Within PBEsol, Zr₅Ru₄Cu in P4/mmm, tetragonal is found to have an average DOS within approximately ±0.2 eV of the Fermi level of 0.483 states/eV per atom, a shear modulus (VRH average) of 73.39 GPa, a Hill-averaged Young's modulus of 193.8 GPa, an elastic stiffness c11 of 316.8 GPa, an elastic stiffness c12 of 119.1 GPa and an elastic stiffness c13 of 119.5 GPa.

The (10-10) surface of Mg6AuBi2 in P-62m (19.8 Å film) was studied in r2SCAN+SOC, where its workfunction equals 3.70 eV.

Germanium substituting for aluminum (Ge_Al) (site 1 of 3) in TiAl₅ in C2/m, monoclinic (1 in 30) was studied in r²SCAN, where its average DOS within approximately ±0.4 eV of the Fermi level equals 0.576 states/eV per atom.

RuCo2Ni in R3m was studied in PET-OMat-S (machine-learned potential), where its E_f equals 0.13 eV/atom.

Within HSE06, La2GaN3 in C2/c is found to have a min. internuclear distance of 1.910 Å.

Within TPSSh, bismuth substituting for antimony (Bi_Sb) (site 3 of 5) in In₂Ga₄AsSb₅ in P3m1, trigonal (1 in 15) is found to have a computed largest Eg near the Fermi energy of 0.266 eV and a computed energy of the lowest unoccupied state relative to the highest occupied state of 0.266 eV.

NaRhSe2 in R-3m was studied in PET-OMat-S (machine-learned potential), where its wavenumber of the lowest-lying optical phonon at the Brillouin zone centre (negative if imaginary) equals 105.6 cm⁻¹.

CuSnSb in F-43m, cubic was studied in PBEsol, where its isotropic aggregate VP equals 3.960 km/s, its S-wave velocity of the polycrystalline material equals 2.071 km/s and its θD from elastic constants equals 244.6 K.